Computed values

ZrS$_2$ (space group P6$_3$/mmc) / r²SCAN+D3(BJ) / strong optical absorption onset E$_{onset}$ at 10 μm⁻¹: 1.474 eV / 589 nm reflectivity: 29.34 % / index of refraction n for 589 nm light: 3.054 / extinction coefficient at 589 nm: 0.924 / index of refraction n for 193 nm light: 2.148 / extinction coefficient at 193 nm: 1.978; vs expt.: ZrS2 (P-3m1): refractive index = 3.14 (at 589 nm, middle principal value)
Al$_3$AuIn$_3$Ge$_2$ (space group P$\bar{6}$2m), +2.4% biaxial strain in (10$\bar{1}$0), no Poisson relaxation / r²SCAN / DOS near E$_F$ (about ±0.2 eV): 0.365 states/eV per atom / ⟨σ$_∥$⟩ (tension positive): 3.325 GPa